Calculated properties

Within DFT (LDA), Al₄PNSb₂ (P4̄m2) (remark: without LO-TO splitting) is found to have a highest-frequency Γ mode without LO–TO splitting of 445 cm^-1.

Within PET-MAD-S 1.6 (machine-learned potential), In₃Ga₂AsBi₄ (R3m) (remark: without LO-TO splitting) is found to have a highest-frequency Γ mode without LO–TO splitting of 235 cm^-1.

BaTl₂Te₄ (Cccm) was studied in DFT-r2SCAN (remark: without LO-TO splitting), where its highest-frequency Γ mode without LO–TO splitting equals 154 cm^-1.

Within DFT-r2SCAN, BiInF4 (C2/c) (remark: without LO-TO splitting) is found to have a highest-frequency Γ mode without LO–TO splitting of 477 cm^-1.

Within HSE06+D3(BJ), Ga₆Se₅S (P3m1) (at a pressure of 3 GPa) (remark: without LO-TO splitting) is found to have a highest-frequency Γ mode without LO–TO splitting of 353 cm^-1.

Within DFT-r2SCAN, AgInSb (Fmmm) (remark: doubtful: it relaxed to a cell whose proportions differ from the given one's by over 8%; without LO-TO splitting) is found to have a highest-frequency Γ mode without LO–TO splitting of 132 cm^-1.

Within DFT-r2SCAN, Zn₃PtSn₈ (Pm3̄m) (remark: without LO-TO splitting) is found to have a highest-frequency Γ mode without LO–TO splitting of 148 cm^-1.

Within DFT-PBEsol, CsCu₂BiCl₆ (R3̄) (remark: without LO-TO splitting) is found to have a highest-frequency Γ mode without LO–TO splitting of 278 cm^-1.

Within DFT (LDA), Ba₂CaSe₃ (P3̄m1) (remark: without LO-TO splitting) is found to have a highest-frequency Γ mode without LO–TO splitting of 218 cm^-1.

L12 CrPd₃ (Pm3̄m) was studied in SevenNet-0 (machine-learned potential) (remark: not the ground state; without LO-TO splitting), where its highest-frequency Γ mode without LO–TO splitting equals 175 cm^-1.

SrPt2ZnAl (I-4m2) was studied in MACE-MPA-0 (machine-learned potential) (remark: without LO-TO splitting), where its highest-frequency Γ mode without LO–TO splitting equals 256 cm^-1.

Within DFT-PBEsol, Sr₂Au₂AsPO₈ (Amm2) (remark: without LO-TO splitting) is found to have a highest-frequency Γ mode without LO–TO splitting of 991 cm^-1.

Within DFT-PBEsol, MgZn3STe3 (Amm2) (remark: without LO-TO splitting) is found to have a highest-frequency Γ mode without LO–TO splitting of 309 cm^-1.

Zr₂Ti₂BiSb (I4mm) was studied in DFT-HSE06 (remark: without LO-TO splitting), where its highest-frequency Γ mode without LO–TO splitting equals 295 cm^-1.

Rb₃Al₂GaBi₃H₃ (R3) was studied in SevenNet-0+D3(BJ) (machine-learned potential) (remark: without LO-TO splitting), where its highest-frequency Γ mode without LO–TO splitting equals 1578 cm^-1.

NaIn₃P₂Te₂ (P4̄m2) (same cell size and shape as NaIn₃P₂Se₂) was studied in DFT-HSE06 (remark: without LO-TO splitting), where its highest-frequency Γ mode without LO–TO splitting equals 345 cm^-1.